Calculated properties

Ba-Cu-In compound BaCu₂In₃ (P6/mmm, hexagonal)
functional: DFT-r2SCAN
real part of the dielectric constant at a wavelength of 633 nm: -12
imaginary relative permittivity (2nk) at 633 nm: 16

mercury palladium platinum oxide (HgPd₂PtO₆) (Cmmm, orthorhombic)
functional: DFT-r2SCAN
real part of the dielectric constant at a wavelength of 633 nm: 4.6
imaginary relative permittivity (2nk) at 633 nm: 17

AgNb2S4 (P3m1)
functional: r2SCAN+rVV10
real part of the dielectric constant at a wavelength of 633 nm: 12
imaginary relative permittivity (2nk) at 633 nm: 4.9

Ba-In-Bi compound Ba₃In₄Bi₂ (C2/m, monoclinic)
functional: r2SCAN+rVV10
real part of the dielectric constant at a wavelength of 633 nm: 8.3
imaginary relative permittivity (2nk) at 633 nm: 21

Ti-Pt compound TiPt₇ (I4/mmm, tetragonal)
functional: DFT-r2SCAN
real part of the dielectric constant at a wavelength of 633 nm: -14
imaginary relative permittivity (2nk) at 633 nm: 31

Sr3Ag4Au4 (Immm)
functional: DFT-r2SCAN
real part of the dielectric constant at a wavelength of 633 nm: -7.1
imaginary relative permittivity (2nk) at 633 nm: 9.3

Hf6NbZn5 (Immm)
functional: DFT-r2SCAN
real part of the dielectric constant at a wavelength of 633 nm: 5.0
imaginary relative permittivity (2nk) at 633 nm: 23

Zr-Ni-Zn compound Zr₂Ni₉Zn (P4/mmm, tetragonal)
functional: DFT-r2SCAN
real part of the dielectric constant at a wavelength of 633 nm: -5.9
imaginary relative permittivity (2nk) at 633 nm: 36

Sc4SnCSb (Cmcm)
functional: DFT-r2SCAN
real part of the dielectric constant at a wavelength of 633 nm: 8.9
imaginary relative permittivity (2nk) at 633 nm: 16

Ag₄TeSe (C2/c, monoclinic)
functional: DFT-r2SCAN
real part of the dielectric constant at a wavelength of 633 nm: 12
imaginary relative permittivity (2nk) at 633 nm: 9.4

Co2Se3 (R-3c)
functional: DFT-r2SCAN
real part of the dielectric constant at a wavelength of 633 nm: 12
imaginary relative permittivity (2nk) at 633 nm: 25

Sc5Co4In (P4/mmm)
functional: DFT-r2SCAN
real part of the dielectric constant at a wavelength of 633 nm: 7.5
imaginary relative permittivity (2nk) at 633 nm: 15

Sr-Mg-Ag compound SrMg₃Ag₂ (P6/mmm, hexagonal)
functional: DFT-r2SCAN
real part of the dielectric constant at a wavelength of 633 nm: -15
imaginary relative permittivity (2nk) at 633 nm: 9.2

AgSb₂TeS₃ (R3̄m, rhombohedral)
functional: r2SCAN+rVV10
real part of the dielectric constant at a wavelength of 633 nm: 17
imaginary relative permittivity (2nk) at 633 nm: 6.6

yttrium ruthenium iridium germanide (Y₂RuIrGe₂) (Pmc2₁, orthorhombic)
functional: DFT-r2SCAN
real part of the dielectric constant at a wavelength of 633 nm: 6.5
imaginary relative permittivity (2nk) at 633 nm: 15

ScBC (P6₃/mmc, hexagonal)
functional: DFT-r2SCAN
real part of the dielectric constant at a wavelength of 633 nm: -1.8
imaginary relative permittivity (2nk) at 633 nm: 19

Mg-Ag-Zn compound Mg₃AgZn₈ (R3m, rhombohedral)
functional: DFT-r2SCAN
real part of the dielectric constant at a wavelength of 633 nm: -23
imaginary relative permittivity (2nk) at 633 nm: 43

W-Ni-Ru compound W₂Ni₆Ru (C2/m, monoclinic)
functional: DFT-r2SCAN
real part of the dielectric constant at a wavelength of 633 nm: 1.7
imaginary relative permittivity (2nk) at 633 nm: 39

La2IrBr (R-3m)
functional: r2SCAN+rVV10
real part of the dielectric constant at a wavelength of 633 nm: 2.5
imaginary relative permittivity (2nk) at 633 nm: 7.7

Mg-In-Bi compound Mg₃In₂Bi (P4/mmm, tetragonal)
functional: DFT-r2SCAN
real part of the dielectric constant at a wavelength of 633 nm: -14
imaginary relative permittivity (2nk) at 633 nm: 25

Y₂OS (P4/nmm, tetragonal)
functional: DFT-r2SCAN
real part of the dielectric constant at a wavelength of 633 nm: -2.6
imaginary relative permittivity (2nk) at 633 nm: 6.3

Ca-Au-Zn compound CaAuZn₁₁ (C2/m, monoclinic)
functional: DFT-r2SCAN
real part of the dielectric constant at a wavelength of 633 nm: -16
imaginary relative permittivity (2nk) at 633 nm: 25

Sc4GeAs2P (P2/m)
functional: DFT-r2SCAN
real part of the dielectric constant at a wavelength of 633 nm: 5.1
imaginary relative permittivity (2nk) at 633 nm: 9.8

Sr-Au-Zn compound SrAuZn (Pnma, orthorhombic)
functional: DFT-r2SCAN
real part of the dielectric constant at a wavelength of 633 nm: -2.0
imaginary relative permittivity (2nk) at 633 nm: 14